formula	symmetry	method	remark	formation energy from the elements [eV atom⁻¹]
NbAu2Zn	Fm-3m	DFT-r2SCAN	-	-0.07
C5H5NTe3	P-1	DFT (LDA)	doubtful: it includes the strain energy of another functional's geometry	0.31